We ran r2SCAN+rVV10 on a CoGa(110)/Sm2O2Se(01-11) junction and found that its minimum atom–atom distance between film and substrate is 1.95 Å and its interface dipole is 1.37 eV.